trigonal Pt2AgGa2 in P-3m1
functional: DFT-HSE06
ΔH_f: -0.49 eV per atom

orthorhombic CsAuHgTe2 in Cmme
functional: DFT-r2SCAN
cell volume per atom: 38.0 Å³ per atom

rhombohedral Ta2WB6 in R-3m
functional: N12
density of states N(E) averaged over approximately E_F ± 0.4 eV: 0.387 states/eV per atom
maximum phonon frequency at Γ (simulation cell): 784.5 1/cm

hexagonal BaAl5 in P6/mmm
functional: DFT-PBEsol
remark: without LO-TO splitting
highest-frequency Γ mode without LO–TO splitting: 321 1/cm

Au2Ga in P63/mmc
functional: DFT-HSE06
density of states N(E) averaged over approximately E_F ± 0.2 eV: 0.284 states/eV per atom
elastic modulus C11: 83.24 GPa
elastic modulus C12: 95.36 GPa
elastic modulus C13: 98.79 GPa
elastic modulus C33: 184.8 GPa
elastic modulus C44: 63.95 GPa

rhombohedral MgZn6Te7 in R3m
functional: DFT-PBEsol
effective mass of electrons: 0.09 m₀

orthorhombic LiTlCl2 in Cmcm, +3% (010) biaxial strain
functional: DFT-PBEsol
cell volume per atom: 25.4 Å³ per atom

cubic LiZrPdIn in F-43m
functional: WC
ΔH_f: -0.60 eV per atom

CuPt-ordered Ga0.5Al0.5As
functional: WC
cell volume per atom: 23.1 Å³ per atom

Li3Sb in Fm-3m
functional: RPA@r²SCAN
remark: doubtful: it includes the strain energy of another functional's geometry
ΔH_f: -0.74 eV per atom

rhombohedral B2AsSb in R3m
functional: PET-OMAD-S (machine-learned potential)
lowest optical-branch frequency at the BZ center (negative for an imaginary mode): 73.76 1/cm

monoclinic InAl4As2Sb3 in Cm, uniaxial strain ε = -1% along [010]
functional: DFT-HSE06
remark: without LO-TO splitting
highest-frequency Γ mode without LO–TO splitting: 350 1/cm

gamma-MoC in P-6m2, +3% (10-10) biaxial strain
functional: sX-LDA
density of states N(E) averaged over approximately E_F ± 0.2 eV: 0.184 states/eV per atom
avg. Fermi velocity v_F: 5.945 10⁵ m/s

orthorhombic InGa2AlAs4 in Amm2
functional: DFT-PBEsol
cell volume per atom: 24.0 Å³ per atom

rhombohedral MgCN2 in R-3m, -2% (0001) biaxial strain
functional: DFT-HSE06
calculated minimum direct band gap: 6.082 eV

Y3SiC in Pm-3m
functional: DFT-r2SCAN
remark: without LO-TO splitting
highest-frequency Γ mode without LO–TO splitting: 448 1/cm